DFT results

At the r2SCAN on HSE06 geometries level, the complex formed by a vacant Ga site and S replacing As (VGa–SAs) in gallium monoarsenide (charge 0, spin 1, about Cs symmetry, nucleus: As with 4 Ga at 2.45 to 2.48 Å, 4.09 Å from the atom with the most spin, mean of 2 alike) (remark: the ground state is unsure; the isotropic part lacks core polarization; in a test radical the isotropic part was over 25% off the all-electron value) shows an isotropic ⁷⁵As hyperfine coupling a of 11.0 MHz and an axial ⁷⁵As hyperfine coupling b (A∥ = a + 2b) of 9.17 MHz.